MoSeTe (C2/m) was studied in optB88-vdW, where its energy of formation equals -0.25 eV per atom.
InScSe2 (P-3m1) was studied in HSE06 (remark: doubtful: it includes the strain energy of another functional's geometry), where its energy of formation equals -1.32 eV per atom.
Within GGA-PBEsol, NiCr3P4 (Cm) is found to have an energy of formation of -0.58 eV per atom.
Within optB86b-vdW, PdSc2Si2 (C2/m) (remark: doubtful: it includes the strain energy of another functional's geometry) is found to have an energy of formation of -0.93 eV per atom.
Ga5Fe2Sr (Immm) was studied in r²SCAN (remark: doubtful), where its energy of formation equals -0.16 eV per atom.
Within HSE06, CrTa2HfC4 (C2/m) is found to have an energy of formation of -0.60 eV per atom.
Within optB88-vdW, Fe3Pt12Al (P4/mmm) (remark: not the ground state; doubtful: it includes the strain energy of another functional's geometry) is found to have an energy of formation of -0.28 eV per atom.
InZnCsCl6 (P312) was studied in optPBE-vdW, where its energy of formation equals -1.52 eV per atom.